Calculated properties

C atom occupying a grain-boundary interstice in hcp Ru, asymmetric 22° boundary, (10 -9 -1 7)/(5 -11 6 7), site ranked 42 of 101 from the most stable by a learned potential, 0.84 solute atoms per nm²
functional: PBEsol
remark: not checked against measurements; the solute changed the boundary's structure
segregation energy from its most stable site in bulk Ru (negative if bound): -0.76 eV